Computed values

## [AsO3(H3SiO4)]2- (solvent: water), tetrahedral, singlet, ligand bound by 1 O, protonated at O ×3; ligand, in any protonation state: silicate
B3LYP-D4/C-PCM with no outer waters results
length of the O–H bond to the most positive H atom: 0.969 angstrom
vibrational ZPE: 149.0 kJ/mol
coordination number of As: 4

## a single Pt adatom on monolayer WS2
rev-vdW-DF2 results
remark: the same calculation in r2SCAN+rVV10 missed its lab check on barriers
Ed (hopping, easiest direction): 0.498 eV

## Rh-substituting Zn at the [001] symmetric tilt Σ5 (310) grain boundary in CsCl-type RhAl, areal solute density 1/0.84 nm⁻²
RPBE results
remark: not checked against measurements
lowest segregation energy, referenced to a substitutional site in bulk RhAl (negative values favour segregation): -1.51 eV

## CuCl(110), ligand transfer Cl* + Zn(C2H5)2 → C2H5* + ZnCl(C2H5), which hands C2H5 to a top Cu atom (originally bonded to 3 Cl), 1.60 nm² cell
HSE06-D3(BJ)//r2SCAN+rVV10 results
remark: not checked against measurements; the whole slab distorted, so it may not be the real surface
E_ads before reaction (negative = bound): -0.78 eV
final-state energy before desorption, relative to the separated reactants: -0.05 eV
reaction energy from the separated reactants to the separated products, in the surface's lowest form found: 0.19 eV